[r2SCAN] Na3NO4 (#61): ΔE(VB1–VB2) = 0.00 eV
[r2SCAN] La6Zn7 (#166): CIE L* = 87, a* value = -1, b* coordinate in CIELAB colour space = 3, CIELAB chroma C* = 3
[r2SCAN+rVV10 shifted to the HSE06 gap] TlAuBr2Cl2 (#15): refractive index at 589 nm nearly normal to the bc plane = 2.58, refractive index at 589 nm at 10° to the c axis = 2.65, real part of the refractive index for E ∥ b at 589 nm = 2.99
[r2SCAN] Sr3Pt7Si2 (R-3m): imaginary dielectric function ε2 (interband only) at 0.5 eV = 57, imaginary dielectric function ε2 (interband only) at 0.75 eV = 43, imaginary dielectric function ε2 (interband only) at 1 eV = 40, imaginary dielectric function ε2 (interband only) at 1.25 eV = 38, imaginary dielectric function ε2 (interband only) at 1.5 eV = 25, imaginary dielectric function ε2 (interband only) at 2 eV = 11
[r2SCAN] V12Fe3Ni (#47): plasma frequency = 3.40 eV, root-mean-square Fermi velocity = 2.89 ×10⁵ m/s, bulk resistivity × electron mean free path = 13.1 ×10⁻¹⁶ Ω m², smallest principal plasma frequency = 3.25 eV, plasma frequency along the direction where it is highest = 3.48 eV, product of bulk resistivity and mean free path (ρ0λ) along the optimal axis = 12.2 ×10⁻¹⁶ Ω m²
[r2SCAN+U+rVV10] CuBr2·4H2O (#14): magnetization M = 0.00 Bohr magnetons per atom
[r2SCAN] NbGe2 (I4/mmm): 450 nm reflectance = 57 %, 550 nm reflectance = 54 %, 633 nm reflectance = 52 %, 650 nm reflectance = 52 %
[r2SCAN] Y8Si3PS4 (R-3m): elastic shear modulus = 54.1 GPa, Young's modulus of elasticity = 132 GPa, Poisson ratio = 0.22, density = 4.29 g/cm³, bulk modulus = 78.8 GPa, universal elastic anisotropy (AU) = 0.41
[r2SCAN+rVV10] MnTiTe3 (#148): Ti quadrupolar coupling constant CQ (absolute value) = 4.30 MHz, frequency of the uppermost Ti NQR line = 0.922 MHz, EFG tensor eigenvalue Vzz for Te = -7.88 ×10²¹ V/m², (Vxx − Vyy)/Vzz at the Te site = 0.33
[r2SCAN+rVV10] Ca6Sn2NCl (#225): average electron effective mass = 0.13 m_e
[r2SCAN] La2AgGaS5 (#36): hole eff. mass (c direction) = 2.4 m_e, effective hole mass parallel to b = 3.4 m_e, mh* along a = 3.6 m_e
[r2SCAN] Ti3Fe2Ru (#123): EFG tensor eigenvalue Vzz for Fe = -0.41 ×10²¹ V/m², (Vxx − Vyy)/Vzz at the Fe site = 0.00, EFG tensor eigenvalue Vzz for Ru = 2.54 ×10²¹ V/m², (Vxx − Vyy)/Vzz at the Ru site = 0.00, Ru quadrupolar coupling constant CQ (absolute value) = 28.3 MHz, frequency of the uppermost Ru NQR line = 8.48 MHz